compound, symmetry, case, functional, remark, result
LiGaSeS, I212121, -, MGGAC, -, optical absorption threshold at 10 per micron 4.444 eV; reflectivity at 589 nm 14.67 %; n(589 nm) 2.241; imaginary refractive index (589 nm) 0.000; n(193 nm) 2.643; imaginary refractive index (193 nm) 1.376
SbSc4Te3, "I4/mmm, tetragonal", "neutral vacancy on the Te sublattice (V_Te) (site 1 of 2), cell size N_atoms = 32", r2SCAN-L, -, "near-Fermi-level density of states (DOS, window half-width ≈ 0.4 eV) 0.714 states/eV per atom"
211 MAX phase AlCTa2, -, "As-for-Al substitution (As_Al), 1-in-8 replacement", MS1, doubtful: it includes the strain energy of another functional's geometry, substitutional energy 0.91 eV
Al5Ga2GeSb8, "C2, monoclinic", pair in the middle configuration, PET-OMAD-S+D3(BJ) (machine-learned potential), -, pair interaction energy E_int (negative values indicate attraction) 0.189 eV
I2Se2Zr, "P-1, triclinic", -, vdW-DF, -, electron effective mass 1.67 mₑ
FeNbNi2 (1 0 0), "I4/mmm, tetragonal", 5.4 Å slab, DFT (r2SCAN), doubtful: it includes the strain energy of another functional's geometry, surface energy 2.51 J/m²
Ni2CuAl4, C2/m, "Fe substituting for Ni (site 2 of 2), 25% Fe", DFT (r2SCAN), doubtful, "near-Fermi-level density of states (DOS, window half-width ≈ 0.4 eV) 0.309 states/eV per atom"
Y4AsP2Sb, Cmmm, -, hybrid DFT (HSE06), -, "near-Fermi-level density of states (DOS, window half-width ≈ 0.4 eV) 0.070 states/eV per atom"
güggenite (Cu2MgO3), -, "(0 1 0)-oriented surface, 9.3 Å slab", DFT-PBEsol, -, surface energy 1.46 J/m²
Pd12W (0 0 1), "Im-3, cubic", 7.3 Å slab, DFT-PBEsol, -, electron work function 5.07 eV
CuLaNiSi2 (1 0 0), "I-4m2, tetragonal", 8.2 Å slab, hybrid DFT (HSE06), -, calculated VBM–CBM gap 0.00 eV
As2LaZn, "P4/nmm, tetragonal", -, DFT-PBEsol, doubtful, "near-Fermi-level density of states (DOS, window half-width ≈ 0.2 eV) 0.370 states/eV per atom"
Ge2PdY2, "P4/mbm, tetragonal", -, MS-B86bl, doubtful: it includes the strain energy of another functional's geometry, formation energy -0.96 eV/atom
CoFe8Ni2Pt5, "P-1, triclinic", dopants on mutually distant sites, DFT-PBEsol, "doubtful: the cell, or its vacuum, may be too small for this result", pair interaction energy E_int (negative values indicate attraction) 0.022 eV
Ge2HgS2 (11-20), "R-3m, rhombohedral", 5.4 Å slab, optB88-vdW, doubtful: it includes the strain energy of another functional's geometry, surface energy 0.52 J/m²
HfTe2Ti, "P-62m, hexagonal", -, PET-OMat-S (machine-learned potential), -, formation energy -0.64 eV/atom
Au2NbTa (0 1 0), "Cmm2, orthorhombic", 6.3 Å slab, MS-B86bl, -, "near-Fermi-level density of states (DOS, window half-width ≈ 0.2 eV) 0.736 states/eV per atom"
IrLa2O7Y, "Ama2, orthorhombic", -, SevenNet-0 (machine-learned potential), -, K0 125 GPa
Cd7HgS6Se2, "P3m1, trigonal", "Te-for-Se substitution (Te_Se) (next to 1 Cd and 3 Hg), 1-in-6 replacement", DFT-PBEsol, -, calculated HOMO-LUMO gap 0.030 eV
AlCuTi (11-20), "P-6m2, hexagonal", 4.2 Å slab, EAM (force field), -, surface energy 1.22 J/m²
AgSb5Sn4, "I4/mmm, tetragonal", "Zn-for-Sn substitution (Zn_Sn) (site 2 of 2), 1-in-20 replacement", DFT (r2SCAN), "doubtful: the cells may differ in a second way, such as a distortion that only some of them made, so their differences needn't come from the stated change", "near-Fermi-level density of states (DOS, window half-width ≈ 0.4 eV) 0.459 states/eV per atom"
Ga2LaY, "P4/mmm, tetragonal", "neutral Y-on-Ga antisite (Y_Ga), cell size N_atoms = 32", DFT (r2SCAN), -, mean radial displacement of the defect's first coordination shell (positive outward) 0.142 Å; maximum atomic displacement in the host lattice 0.319 Å
Cl2PtS2, "C2/m, monoclinic", "isolated sheet, 1-layer slab", rVV10, -, formation energy -0.46 eV/atom
Ir2Ti3W (1 0 1), "P4/mmm, tetragonal", 8.8 Å slab, DFT-PBEsol, -, "near-Fermi-level density of states (DOS, window half-width ≈ 0.2 eV) 0.995 states/eV per atom"